Formula	Case	Functional	Length of the new Ru-Cl bond in the product [Å]
Cl/Si(100)-(2×1) at one Cl per dimer atom	reaction Ru(PhEt)(Et-chd) → Ru(PhEt)* + Et-chd (Ru(PhEt)(Et-chd) = (1-ethyl-1,4-cyclohexadiene)(ethylbenzene)ruthenium), simulation cell cross-section 1.18 nm²	r²SCAN+rVV10	2.43